Sc$_4$Pd$_3$Cu in No. 123, (1 0 3) surface plane
functional: r²SCAN
remark: perhaps lowered by a distortion
surface energy γ: 1.44 J m⁻²

B20 RuGe in P213, (100) surface
functional: the study of adsorption in HSE06+D4 (starting from r2SCAN+rVV10's structures)
oxygen adsorption energy E$_{ads}$ at the HSE06-D4 level: 0.69 eV
sulfur adsorption energy E$_{ads}$ at the HSE06-D4 level: -1.40 eV
E$_{ads}$(O) − E$_{ads}$(S) (HSE06+D4): 2.09 eV

CuPdSe$_4$ in No. 13
functional: HSE
calculated energy band gap: 0.00 eV

SmSF in No. 129
functional: r²SCAN
compression modulus: 112 GPa